Relaxed structures from a DFT study of these cases:
- an N vacancy with added H near the interface of SiO2 on the polar faces of Al0.25Ga0.75N
- an N vacancy near the interface of SiO2 on the polar faces of Al0.25Ga0.75N

They can include metastable forms and reference structures, such as a clean host or a free molecule. Learned potentials proposed many of the starting structures, and made any amorphous part.

A periodic cell (Al20Ga59H7N74O73Si33, charge +1, net moment 1 μB), relaxed in r2SCAN:
266
Lattice="11.4786 0 0 -0.4415 11.4701 0 0.8757 -0.6175 24.9292" pbc="T T T"
N 8.473 7.163 0.504
N 2.285 8.827 0.461
N 4.605 11.05 0.587
N 9.39 4.146 0.688
N 3.28 5.704 0.727
N 0.147 6.435 0.707
N 5.401 7.92 0.696
N 6.223 4.881 0.753
N 10.74 9.546 0.849
N 7.766 10.313 0.85
N 1.865 0.4 0.866
N 10.362 1.12 0.934
N 7.21 1.891 0.87
N 1.021 3.38 0.854
N 4.115 2.679 0.957
Ga 10.277 7.696 1.237
Ga 4.079 9.288 1.223
Ga 6.774 0.071 1.348
Ga 3.727 0.831 1.309
Ga 11.142 4.687 1.339
Ga 8.014 5.39 1.257
Ga 1.907 7.018 1.275
Ga 7.199 8.503 1.311
Al 1.037 10.052 1.286
Ga 9.001 2.379 1.401
Ga 2.772 3.961 1.43
Al 5.003 6.16 1.384
Al 9.472 10.84 1.431
Al 0.583 1.64 1.459
Ga 5.893 3.155 1.498
N 8.021 5.431 3.248
N 10.265 7.702 3.221
N 4.095 9.209 3.232
N 1.094 9.963 3.207
N 6.764 0.07 3.306
N 3.715 0.833 3.291
N 0.621 1.624 3.326
N 8.967 2.389 3.347
N 11.163 4.674 3.289
N 4.992 6.202 3.29
N 1.963 6.995 3.268
N 7.145 8.465 3.262
N 9.44 10.775 3.308
N 5.895 3.191 3.414
N 2.799 3.981 3.368
Ga 1.94 0.304 3.881
Ga 10.316 1.105 3.92
Ga 4.109 2.633 3.94
Ga 1.023 3.416 3.944
Ga 9.383 4.194 3.915
Al 6.306 4.96 3.922
Al 3.25 5.731 3.919
Ga 0.157 6.464 3.879
Ga 8.503 7.205 3.889
Al 5.411 7.971 3.87
Al 2.373 8.74 3.89
Ga 10.777 9.482 3.862
Ga 7.657 10.251 3.901
Ga 4.563 11 3.914
Ga 7.201 1.861 3.951
N 1.934 0.305 5.837
N 6.311 4.954 5.825
N 3.222 5.733 5.835
N 8.511 7.225 5.849
N 5.401 8.005 5.792
N 2.402 8.711 5.83
N 10.779 9.488 5.817
N 10.315 1.088 5.86
N 7.188 1.827 5.889
N 4.104 2.62 5.888
N 0.99 3.417 5.88
N 9.436 4.196 5.865
N 0.183 6.43 5.866
N 7.627 10.276 5.862
N 4.599 10.98 5.895
Al 6.781 0.068 6.433
Ga 8.98 2.38 6.435
Al 11.177 4.669 6.442
Al 1.921 6.962 6.446
Ga 10.291 7.721 6.45
Ga 9.433 10.754 6.432
Ga 3.696 0.812 6.468
Ga 0.612 1.594 6.464
Ga 5.885 3.162 6.475
Ga 2.774 3.928 6.458
Ga 8.074 5.441 6.505
Ga 5.001 6.228 6.512
Ga 7.162 8.48 6.493
Al 4.132 9.231 6.461
Ga 1.058 9.995 6.473
N 6.826 0.095 8.324
N 11.178 4.629 8.327
N 3.682 0.838 8.446
N 0.652 1.536 8.413
N 8.985 2.366 8.359
N 5.85 3.194 8.438
N 2.808 3.871 8.404
N 1.926 6.937 8.372
N 10.255 7.745 8.402
N 4.172 9.216 8.407
N 9.45 10.733 8.375
N 8.03 5.417 8.462
N 5.05 6.228 8.53
N 7.104 8.451 8.474
N 1.08 10.039 8.457
Ga 10.305 1.071 8.95
Ga 0.082 6.427 8.916
Al 1.955 0.323 9.049
Ga 7.217 1.9 8.98
Al 4.112 2.625 8.956
Ga 1.02 3.351 9.027
Ga 9.412 4.143 9.004
Ga 3.269 5.634 9.03
Ga 2.397 8.729 8.999
Ga 7.677 10.239 8.97
Ga 4.639 11.04 8.955
Al 6.32 4.915 9.111
Ga 8.493 7.215 9.098
Ga 10.776 9.5 9.073
Al 5.397 7.994 9.195
N 4.068 2.641 10.802
N 11.552 6.424 10.837
N 10.266 1.083 10.859
N 7.249 1.9 10.938
N 9.41 4.072 10.921
N 7.694 10.225 10.9
N 1.95 0.333 10.986
N 0.962 3.259 10.977
N 3.18 5.645 11.04
N 8.492 7.221 11.042
N 2.324 8.573 10.975
N 6.327 4.867 11.063
Al 1.792 6.826 11.137
N 10.807 9.535 11.076
N 5.282 8.03 11.245
Ga 6.87 0.103 11.417
Al 0.511 1.49 11.54
Al 9.013 2.347 11.537
Ga 11.166 4.619 11.523
Ga 9.433 10.798 11.527
Ga 3.694 0.98 11.608
Ga 5.81 3.042 11.593
Ga 1.143 10.009 11.614
Ga 2.712 3.819 11.668
Ga 8.157 5.381 11.653
Ga 10.294 7.7 11.734
Ga 7.189 8.498 11.728
Ga 4.994 6.085 11.759
H 4.556 -0.278 11.984
Al 3.736 8.729 12.181
O 5.125 2.136 13.103
O 6.807 -0.153 13.182
O 11.664 0.881 13.152
O 9.295 2.144 13.234
H 2.728 3.661 13.184
O 11.421 5.137 13.245
H 10.517 7.828 13.243
O 2.429 9.746 13.207
O 8.732 5.341 13.359
O 7.478 8.906 13.49
O 5.088 5.893 13.584
O 8.994 11.068 13.747
Si 10.266 1.087 13.957
Si 7.419 10.423 14.017
O 3.648 7.892 14.136
Si 10.116 5.284 14.175
Si 5.249 2.455 14.689
Si 2.985 9.346 14.708
O 6.479 3.529 14.77
Si 4.242 6.418 14.835
O 4.242 10.299 14.904
O 2.938 5.48 15.122
O 3.801 2.989 15.186
O 10.131 4.033 15.192
O 10.178 6.587 15.174
O 10.663 1.511 15.466
O 6.831 10.569 15.526
O 5.6 1.176 15.617
O 1.161 3.364 15.606
Si 2.661 3.98 15.761
O 7.806 5.704 15.881
O 2.009 9.191 15.946
Si 5.312 11.064 15.869
Si 11.085 3.018 15.976
Si 7.178 4.194 16.068
O 5.046 6.716 16.241
Si 9.023 6.752 16.279
O 8.722 8.355 16.482
O 11.049 9.64 16.674
O 8.152 3.109 16.754
O 5.931 4.412 17.094
O 2.872 4.105 17.328
Si 1.039 9.271 17.275
Si 9.568 9.45 17.344
O 4.862 10.605 17.339
O 10.653 3.127 17.548
Si 5.606 5.909 17.61
O 8.745 10.832 17.578
O 9.509 6.272 17.748
O 1.064 7.829 18.026
Si 9.1 3.053 18.075
O 1.569 10.444 18.277
O 6.945 6.4 18.433
O 4.401 5.805 18.671
Si 3.195 4.713 18.762
Si 8.565 0.094 18.918
O 8.887 1.665 18.853
Si 8.444 5.876 18.91
O 9.924 8.963 18.852
Si 5.011 10.989 18.91
O 7.002 -0.144 19.093
O 4.617 0.886 19.147
O 8.606 4.261 19.054
O 1.902 5.537 19.257
Si 1.398 7.057 19.438
O 3.6 3.439 19.651
Si 1.799 -0.347 19.763
O 2.18 1.226 19.841
O 4.535 9.698 19.792
Si 3.675 1.875 20.031
O 2.582 7.911 20.115
Si 10.027 9.886 20.195
O 8.777 10.89 20.239
O 11.316 10.851 20.197
O 8.878 6.584 20.288
O 11.563 6.89 20.372
Si 3.345 9.172 20.775
O 2.306 10.412 20.861
Si 10.157 7.166 21.101
O 10.043 8.767 21.341
O 4.323 1.922 21.507
O 5.785 -0.248 22.064
O 3.689 8.71 22.299
Si 5.23 1.16 22.588
O 10.072 6.462 22.582
O 5.343 4.186 23.231
O 1.584 7.294 23.227
O 6.156 8.63 23.167
O 11.466 4.278 23.284
O 2.745 4.678 23.348
O 6.425 1.929 23.38
O 10.19 1.909 23.384
O 8.768 4.098 23.388
O 7.378 6.241 23.411
O 1.537 0.868 23.494
O 4.658 6.605 23.547
Ga 6 10.37 23.513
O 8.188 -0.568 23.57
O 8.719 8.32 23.581
Si 2.705 8.375 23.568
O 10.323 10.342 23.632
O 4.119 0.628 23.724
Ga 7.007 3.709 23.73
Ga 1.187 5.563 23.677
Si 8.93 6.734 23.699
O 1.972 9.843 23.683
Si 10.199 3.455 23.797
Si 6.131 7.229 23.846
Ga 11.272 0.585 23.881
Si 4.192 5.065 23.852
Si 2.702 -0.073 24.03
Si 8.848 9.85 24.005
H 8.047 1.244 24.774
H 1.929 2.751 24.757
H 11.565 9.02 24.757
H 5.086 2.103 24.871

A periodic cell (Al20Ga59H7N74O73Si33, charge -2), relaxed in r2SCAN:
266
Lattice="11.4786 0 0 -0.4415 11.4701 0 0.8757 -0.6175 24.9292" pbc="T T T"
N 2.31 8.811 0.415
N 8.496 7.145 0.482
N 4.632 11.04 0.546
N 9.416 4.13 0.648
N 6.252 4.863 0.71
N 3.307 5.685 0.678
N 0.169 6.418 0.665
N 5.427 7.907 0.653
N 1.89 0.399 0.829
N 7.239 1.881 0.831
N 1.047 3.368 0.813
N 10.757 9.534 0.81
N 7.793 10.314 0.822
N 10.389 1.109 0.896
N 4.146 2.666 0.908
Ga 8.041 5.371 1.243
Ga 1.932 6.998 1.24
Ga 10.305 7.683 1.218
Ga 4.104 9.276 1.192
Al 1.058 10.044 1.242
Ga 6.797 0.067 1.33
Ga 3.754 0.822 1.288
Ga 11.168 4.672 1.317
Al 5.03 6.142 1.346
Ga 7.229 8.497 1.287
Al 0.607 1.633 1.438
Ga 9.027 2.366 1.387
Ga 2.801 3.943 1.401
Al 9.499 10.831 1.416
Ga 5.919 3.14 1.473
N 1.117 9.954 3.149
N 3.745 0.824 3.244
N 8.054 5.413 3.216
N 5.027 6.177 3.237
N 1.993 6.971 3.21
N 10.298 7.687 3.183
N 7.186 8.456 3.219
N 4.126 9.192 3.175
N 6.793 0.062 3.266
N 0.648 1.617 3.292
N 8.995 2.376 3.321
N 2.831 3.963 3.325
N 11.193 4.657 3.252
N 9.468 10.768 3.278
N 5.927 3.173 3.376
Al 5.451 7.948 3.821
Al 2.393 8.723 3.834
Ga 10.804 9.471 3.845
Ga 1.972 0.294 3.857
Ga 10.348 1.094 3.918
Ga 4.142 2.618 3.937
Ga 1.058 3.406 3.937
Ga 9.418 4.18 3.914
Al 6.339 4.938 3.909
Al 3.284 5.71 3.892
Ga 0.188 6.446 3.863
Ga 8.538 7.189 3.874
Ga 7.683 10.249 3.894
Ga 4.592 10.991 3.892
Ga 7.228 1.846 3.954
N 5.464 7.97 5.704
N 2.412 8.686 5.728
N 1.969 0.297 5.784
N 10.35 1.082 5.839
N 9.48 4.186 5.848
N 6.357 4.925 5.793
N 3.261 5.709 5.786
N 0.22 6.41 5.821
N 8.558 7.205 5.814
N 10.799 9.475 5.781
N 7.653 10.281 5.834
N 4.625 10.957 5.831
N 7.216 1.807 5.874
N 4.142 2.602 5.859
N 1.033 3.412 5.856
Ga 9.008 2.369 6.442
Al 1.964 6.945 6.413
Ga 10.339 7.701 6.446
Al 4.158 9.181 6.366
Ga 1.095 9.984 6.431
Ga 9.461 10.748 6.439
Al 6.781 0.051 6.468
Ga 3.733 0.783 6.489
Ga 0.66 1.585 6.46
Ga 5.915 3.144 6.503
Ga 2.822 3.908 6.479
Al 11.223 4.659 6.457
Ga 8.108 5.425 6.51
Ga 5.041 6.208 6.486
Ga 7.208 8.475 6.455
N 4.182 9.039 8.193
N 6.789 0.082 8.336
N 9.02 2.376 8.345
N 11.236 4.629 8.334
N 1.962 6.904 8.304
N 3.707 0.808 8.407
N 0.701 1.54 8.38
N 5.888 3.177 8.446
N 2.865 3.852 8.409
N 10.321 7.718 8.38
N 7.188 8.457 8.403
N 1.111 10.029 8.37
N 9.482 10.74 8.369
N 8.074 5.408 8.455
N 5.106 6.176 8.458
Ga 10.362 1.1 8.93
Ga 2.425 8.708 8.924
Ga 7.252 1.878 9.024
Al 4.152 2.561 9.009
Ga 9.468 4.146 9.03
Ga 3.316 5.636 9.041
Ga 0.176 6.424 8.958
Ga 10.84 9.488 9.042
Ga 7.665 10.275 8.967
Al 1.996 0.299 9.072
Ga 1.08 3.336 9.063
Al 6.354 4.906 9.136
Ga 8.55 7.216 9.086
Al 5.47 7.959 9.055
Ga 4.573 10.882 9.102
H 5.631 0.412 10.834
N 10.336 1.153 10.83
N 4.121 2.549 10.84
N 1.903 0.306 10.94
N 7.432 2.099 10.946
N 9.531 4.167 10.943
N 0.231 6.487 10.879
N 2.416 8.672 10.901
N 7.743 10.337 10.894
N 1.032 3.267 11.013
N 3.256 5.675 11.018
N 8.564 7.253 11.018
N 5.431 8.085 11.02
N 10.86 9.52 11.014
N 6.346 4.95 11.084
Al 1.957 6.944 11.245
Al 4.091 9.499 11.186
Ga 9.533 10.828 11.319
Ga 7.027 0.323 11.538
Ga 11.296 4.686 11.546
Al 0.584 1.463 11.576
Al 9.139 2.442 11.571
Ga 5.849 3.076 11.57
Ga 3.898 0.63 11.73
Ga 2.838 3.77 11.657
Ga 8.191 5.422 11.653
Ga 10.361 7.734 11.717
Ga 7.256 8.577 11.657
Ga 1.188 10.025 11.714
Ga 5.012 6.254 11.776
O 5.3 2.205 13.119
O 11.604 0.796 13.156
H 2.8 3.807 13.184
H 10.502 7.828 13.234
O 6.93 -0.069 13.267
O 9.328 2.103 13.262
O 11.414 5.159 13.298
O 8.709 5.312 13.389
O 7.531 8.929 13.435
O 1.701 9.659 13.457
O 4.986 6.171 13.622
Si 10.248 1.021 14.032
Si 7.418 10.394 14.1
O 8.957 11.063 14.148
Si 10.096 5.297 14.201
O 3.303 7.871 14.615
Si 5.269 2.431 14.694
Si 2.682 9.373 14.689
O 3.96 10.386 14.757
O 6.403 3.592 14.888
Si 4.127 6.512 14.942
O 3.777 2.861 15.188
O 2.976 5.377 15.221
O 10.112 6.613 15.2
O 10.145 4.078 15.265
O 10.699 1.538 15.508
O 6.584 10.333 15.513
O 5.631 1.126 15.582
O 1.17 3.359 15.705
Si 5.105 10.987 15.739
Si 2.704 3.891 15.808
Si 11.087 3.031 16.019
O 7.761 5.702 15.962
O 1.912 9.49 16.108
Si 7.138 4.198 16.166
Si 8.968 6.765 16.309
O 5.019 6.659 16.354
O 8.62 8.356 16.516
O 10.882 9.759 16.699
O 8.148 3.1 16.782
O 5.958 4.377 17.274
Si 0.879 9.432 17.311
Si 9.418 9.502 17.346
O 4.632 10.628 17.256
O 2.976 3.952 17.388
O 10.637 3.115 17.604
O 8.526 10.841 17.578
Si 5.56 5.884 17.703
O 9.465 6.307 17.791
O 0.907 7.962 18.036
Si 9.081 3.044 18.104
O 1.302 10.571 18.409
O 6.896 6.41 18.532
Si 5.235 -0.385 18.789
Si 3.114 4.708 18.777
O 4.359 5.756 18.78
Si 8.364 0.12 18.905
O 8.825 1.664 18.897
Si 8.403 5.877 18.939
O 9.802 9.041 18.865
O 6.778 0.004 19.016
O 4.368 0.97 19.048
O 8.589 4.263 19.08
O 1.793 5.598 19.069
Si 1.316 7.114 19.359
O 3.355 3.494 19.814
O 4.345 9.833 19.75
Si 1.585 -0.302 19.91
O 2.034 1.246 20.073
Si 3.53 1.913 20.076
O 2.542 7.899 20.055
Si 9.839 9.934 20.221
O 8.521 10.856 20.233
O 8.848 6.563 20.329
O 11.531 6.937 20.369
O 11.084 10.96 20.351
Si 3.222 9.195 20.734
O 2.088 10.339 20.931
Si 10.123 7.189 21.096
O 9.923 8.781 21.337
O 4.364 1.908 21.461
O 5.813 -0.267 22.039
O 3.661 8.711 22.234
Si 5.258 1.144 22.547
O 10.099 6.483 22.582
O 6.154 8.615 23.119
O 5.367 4.175 23.187
O 11.483 4.267 23.236
O 1.595 7.283 23.194
O 6.452 1.918 23.333
O 10.223 1.895 23.338
O 8.791 4.075 23.34
O 2.765 4.672 23.302
O 1.556 0.848 23.448
O 7.398 6.226 23.376
O 4.679 6.592 23.499
Si 2.719 8.363 23.533
Ga 6.022 10.355 23.49
O 7.771 10.885 23.526
Ga 1.203 5.551 23.646
O 8.707 8.307 23.589
O 10.342 10.324 23.594
O 4.134 0.62 23.674
Ga 7.03 3.697 23.701
Si 8.946 6.723 23.691
O 1.987 9.829 23.681
Si 10.222 3.439 23.762
Si 4.215 5.052 23.811
Si 6.151 7.218 23.809
Ga 11.294 0.567 23.853
Si 2.723 -0.081 24.001
Si 8.869 9.841 23.987
H 8.081 1.234 24.735
H 1.952 2.738 24.717
H 11.574 9.006 24.719
H 5.117 2.089 24.825

A periodic cell (Al20Ga59H7N74O73Si33, charge +1, net moment 1 μB), relaxed in r2SCAN:
266
Lattice="11.4786 0 0 -0.4415 11.4701 0 0.8757 -0.6175 24.9292" pbc="T T T"
N 8.464 7.158 0.498
N 2.275 8.821 0.455
N 4.595 11.042 0.583
N 9.379 4.139 0.683
N 6.213 4.874 0.748
N 3.27 5.697 0.72
N 0.137 6.428 0.7
N 5.392 7.912 0.69
N 1.01 3.372 0.847
N 10.729 9.538 0.844
N 7.754 10.304 0.843
N 1.853 0.392 0.862
N 10.35 1.114 0.931
N 7.199 1.883 0.866
N 4.105 2.672 0.954
Ga 10.267 7.689 1.231
Ga 4.068 9.28 1.217
Ga 6.763 0.063 1.344
Ga 3.716 0.823 1.304
Ga 11.132 4.68 1.331
Ga 8.003 5.384 1.251
Ga 1.896 7.01 1.267
Ga 7.189 8.495 1.307
Al 1.025 10.044 1.281
Ga 8.989 2.372 1.396
Ga 2.761 3.954 1.422
Al 4.993 6.153 1.378
Al 9.46 10.832 1.425
Al 0.571 1.633 1.454
Ga 5.883 3.148 1.493
N 8.009 5.423 3.243
N 10.253 7.693 3.215
N 4.083 9.199 3.228
N 1.082 9.954 3.202
N 6.751 0.061 3.302
N 3.703 0.824 3.286
N 0.608 1.615 3.32
N 8.953 2.38 3.343
N 11.151 4.665 3.282
N 4.98 6.193 3.284
N 1.951 6.986 3.261
N 7.133 8.456 3.257
N 9.426 10.766 3.302
N 5.884 3.182 3.409
N 2.786 3.973 3.36
Ga 1.926 0.295 3.874
Ga 10.303 1.096 3.913
Ga 7.188 1.852 3.949
Ga 4.097 2.626 3.933
Ga 1.011 3.408 3.937
Ga 9.37 4.185 3.908
Al 6.293 4.95 3.917
Al 3.238 5.721 3.913
Ga 0.144 6.455 3.872
Ga 8.49 7.196 3.884
Al 5.399 7.961 3.866
Al 2.36 8.73 3.884
Ga 10.763 9.474 3.855
Ga 7.644 10.243 3.898
Ga 4.55 10.99 3.911
N 1.919 0.294 5.829
N 6.298 4.943 5.821
N 3.209 5.721 5.828
N 8.496 7.216 5.843
N 5.387 7.994 5.789
N 2.388 8.698 5.823
N 10.764 9.478 5.81
N 10.299 1.077 5.853
N 7.173 1.815 5.888
N 4.09 2.612 5.879
N 0.978 3.407 5.872
N 9.422 4.186 5.858
N 0.169 6.42 5.858
N 7.611 10.267 5.86
N 4.583 10.969 5.896
Al 6.767 0.057 6.436
Ga 8.966 2.37 6.428
Al 11.164 4.658 6.434
Al 1.907 6.948 6.439
Ga 10.277 7.711 6.443
Ga 9.418 10.744 6.427
Ga 3.677 0.808 6.458
Ga 0.596 1.585 6.455
Ga 5.869 3.151 6.474
Ga 2.761 3.916 6.455
Ga 8.062 5.43 6.498
Ga 4.987 6.215 6.507
Ga 7.149 8.47 6.49
Al 4.116 9.216 6.455
Ga 1.044 9.983 6.464
N 6.791 0.077 8.331
N 11.164 4.616 8.319
N 3.664 0.831 8.434
N 0.636 1.526 8.4
N 8.968 2.354 8.352
N 5.835 3.181 8.438
N 2.794 3.857 8.401
N 1.912 6.92 8.364
N 10.24 7.734 8.393
N 4.155 9.203 8.409
N 1.066 10.023 8.446
N 9.429 10.722 8.37
N 8.018 5.407 8.454
N 5.035 6.214 8.524
N 7.089 8.441 8.472
Ga 10.29 1.061 8.942
Ga 0.066 6.413 8.907
Ga 4.594 11.028 8.894
Al 1.939 0.312 9.039
Ga 7.202 1.885 8.975
Al 4.096 2.612 8.972
Ga 1.006 3.339 9.022
Ga 9.398 4.131 8.998
Ga 3.255 5.619 9.029
Ga 2.376 8.707 8.995
Ga 7.657 10.229 8.971
Al 6.31 4.904 9.104
Ga 8.48 7.204 9.093
Ga 10.759 9.489 9.064
Al 5.384 7.976 9.192
H 4.848 11.143 10.659
N 10.249 1.073 10.85
N 4.062 2.639 10.812
N 11.532 6.407 10.826
N 7.245 1.887 10.931
N 9.4 4.065 10.916
N 7.673 10.224 10.901
N 1.916 0.31 10.951
N 0.952 3.245 10.971
N 3.169 5.636 11.043
N 8.482 7.215 11.037
N 2.306 8.546 10.976
N 6.331 4.864 11.052
Al 1.769 6.803 11.139
N 10.792 9.52 11.066
N 5.274 8.013 11.239
Ga 6.881 0.113 11.453
Al 0.497 1.472 11.524
Al 9.003 2.341 11.528
Ga 11.157 4.604 11.519
Ga 9.422 10.787 11.516
Ga 5.809 3.043 11.575
Ga 1.138 10 11.579
Ga 2.704 3.807 11.664
Ga 8.156 5.377 11.654
Ga 10.282 7.69 11.727
Ga 7.18 8.489 11.727
Ga 3.643 1.015 11.769
Ga 4.993 6.065 11.751
Al 3.724 8.663 12.188
O 11.65 0.876 13.14
O 5.221 2.17 13.119
O 6.749 -0.221 13.193
O 9.281 2.145 13.227
H 2.707 3.643 13.184
O 11.435 5.137 13.236
H 10.52 7.818 13.234
O 2.523 9.764 13.178
O 8.751 5.35 13.357
O 7.491 8.883 13.491
O 5.098 5.883 13.577
O 8.973 11.07 13.724
Si 10.255 1.088 13.947
Si 7.413 10.399 14.017
O 3.662 7.88 14.138
Si 10.135 5.289 14.173
Si 5.299 2.469 14.705
Si 3.021 9.353 14.703
O 6.518 3.55 14.803
Si 4.261 6.404 14.836
O 4.275 10.284 14.957
O 2.956 5.47 15.124
O 3.838 2.987 15.183
O 10.158 4.037 15.19
O 10.203 6.591 15.175
O 10.663 1.511 15.454
O 6.863 10.565 15.535
O 5.641 1.18 15.624
O 1.188 3.346 15.602
Si 2.687 3.967 15.759
O 7.841 5.709 15.9
O 2.003 9.202 15.911
Si 5.35 11.07 15.892
Si 11.107 3.012 15.969
Si 7.218 4.2 16.1
O 5.072 6.7 16.238
Si 9.055 6.763 16.287
O 8.745 8.365 16.483
O 11.058 9.665 16.683
O 8.191 3.108 16.775
O 5.973 4.411 17.13
O 2.903 4.094 17.326
Si 1.055 9.287 17.259
Si 9.579 9.463 17.355
O 4.921 10.624 17.37
O 10.692 3.124 17.545
Si 5.634 5.912 17.62
O 8.75 10.84 17.603
O 9.542 6.29 17.758
O 1.079 7.847 18.015
Si 9.144 3.057 18.091
O 1.602 10.457 18.258
O 6.973 6.411 18.443
O 4.42 5.813 18.671
Si 3.215 4.72 18.756
Si 5.485 -0.462 18.941
Si 8.592 0.108 18.95
O 8.936 1.676 18.881
Si 8.475 5.889 18.916
O 9.934 8.964 18.859
O 7.028 -0.108 19.147
O 8.652 4.275 19.061
O 4.637 0.9 19.163
O 1.919 5.55 19.231
Si 1.415 7.069 19.424
Si 1.823 -0.337 19.744
O 3.614 3.454 19.66
O 2.192 1.238 19.826
O 4.561 9.708 19.806
Si 3.684 1.889 20.035
O 2.599 7.922 20.103
Si 10.054 9.887 20.199
O 11.34 10.855 20.174
O 8.9 6.598 20.296
O 8.806 10.892 20.264
O 11.585 6.89 20.367
Si 3.359 9.18 20.773
O 2.324 10.424 20.849
Si 10.185 7.17 21.106
O 10.088 8.771 21.349
O 4.313 1.929 21.518
O 5.776 -0.247 22.063
O 3.685 8.713 22.299
Si 5.221 1.159 22.593
O 10.086 6.462 22.586
O 5.338 4.184 23.224
O 1.579 7.288 23.218
O 6.153 8.625 23.163
O 11.461 4.266 23.28
O 2.738 4.674 23.34
O 6.417 1.925 23.385
O 10.177 1.902 23.378
O 8.761 4.096 23.381
O 7.375 6.238 23.403
O 1.527 0.863 23.491
O 4.653 6.601 23.54
Ga 5.99 10.365 23.509
O 8.178 -0.573 23.565
O 8.716 8.316 23.567
Si 2.697 8.371 23.563
O 10.314 10.338 23.633
O 4.109 0.621 23.724
Ga 7 3.706 23.726
Ga 1.179 5.557 23.669
Si 8.929 6.73 23.691
O 1.958 9.837 23.677
Si 10.19 3.448 23.791
Si 4.185 5.06 23.844
Si 6.126 7.223 23.84
Ga 11.261 0.581 23.878
Si 2.691 -0.079 24.026
Si 8.838 9.844 23.999
H 8.035 1.236 24.769
H 1.917 2.742 24.75
H 11.555 9.014 24.751
H 5.078 2.096 24.869
